DFT results

compound; symmetry; functional; result
PbGeS2; Pmn21; the study of doping limits (r2SCAN+rVV10, against HSE06's band edges); n-type doping limit below the conduction band minimum 0.888 eV
NdSmS3; Pnma; the study of doping limits (r2SCAN, against HSE06's band edges); "n-type doping limit below the conduction band minimum -1.46 eV; VBM-referenced Fermi energy at the hole-doping limit 0.15 eV"